Calculated properties

When a defect pair of a hydrogen interstitial and a barium-for-hafnium substitution in monoclinic hafnium oxide (charge 0, spin 1/2, about C1 symmetry, nucleus: Hf with 8 O at 2.04 to 2.88 Å, 2.15 Å from the atom with the most spin) is calculated with PBEsol on HSE06 geometries (remark: this charge is never the stable one), the ∫(ρ↑ − ρ↓) dV over the atom's Voronoi cell is -0.005 electrons.
We ran PBEsol on HSE06 geometries on a defect pair of a copper interstitial and a substitutional germanium dopant in silicon (Si) (charge 0, spin 1/2, about C2v symmetry, nucleus: Si with 4 Si at 2.36 Å, 4.71 Å from the atom with the most spin, mean of 2 alike) (remark: probably depends on the cell's size) and found that its ∫(ρ↑ − ρ↓) dV over the atom's Voronoi cell is 0.005 electrons.
When a defect pair of a nitrogen-for-oxygen substitution and a nitrogen-for-oxygen substitution in hexagonal lanthanum oxide in P-3m1 (charge +1, spin 1/2, on the O site with 6 La at a mean 2.73 Å and the O site with 4 La at a mean 2.39 Å, about Cs symmetry, nucleus: La with 2 N at 2.34 to 2.70 Å and 5 O at 2.35 to 3.01 Å, 2.7 Å from the atom with the most spin, mean of 2 alike) is calculated with r2SCAN on HSE06 geometries (remark: this charge is never the stable one), the ∫(ρ↑ − ρ↓) dV over the atom's Voronoi cell is 0.008 electrons.
When a defect pair of an oxygen-for-carbon substitution and an aluminum-for-silicon substitution in 4H-silicon carbide (4H polytype, charge 0, spin 1/2, on the hexagonal site of C and the quasi-cubic site of Si, about C1 symmetry, nucleus: Si with 4 C at 1.87 to 1.89 Å, 2.9 Å from the atom with the most spin, the 2nd highest in isotropic coupling's size of 3 such) is calculated with DD-PBE0 on HSE06 geometries, the ∫(ρ↑ − ρ↓) dV over the atom's Voronoi cell is 0.029 electrons.
We ran HSE06 on a palladium-for-zirconium substitution in m-zirconia (charge -3, spin 1/2, about C1 symmetry, nucleus: Pd with 4 O at 2.09 to 2.26 Å, part of the defect and with the most spin) and found that its ∫(ρ↑ − ρ↓) dV over the atom's Voronoi cell is 0.766 electrons, its integrated s spin density inside the atomic PAW sphere is -0.002 electrons and its d contribution to the site's PAW-sphere spin magnetisation is 0.769 electrons.
We ran r2SCAN on HSE06 geometries on a defect pair of a tin-for-gallium substitution and a nitrogen-for-arsenic substitution in gallium arsenide (GaAs) (charge 0, spin 1/2, about C3v symmetry, nucleus: Ga with 1 N at 2.03 Å and 3 As at 2.47 to 2.52 Å, 2.03 Å from the atom with the most spin, mean of 3 alike) (remark: a mean over unlike nuclei or directions) and found that its ∫(ρ↑ − ρ↓) dV over the atom's Voronoi cell is 0.017 electrons.
When a defect pair of an yttrium-for-zirconium substitution and an aluminum-for-hafnium substitution in HZO (HfZrO$_4$) in Pc (polar orthorhombic phase, Hf and Zr in alternate (001) planes, charge -1, spin 1/2, about C1 symmetry, nucleus: Hf with 7 O at 2.03 to 2.28 Å, 4.63 Å from the atom with the most spin) is calculated with HSE06 (remark: this charge is never the stable one), the ∫(ρ↑ − ρ↓) dV over the atom's Voronoi cell is 0.001 electrons.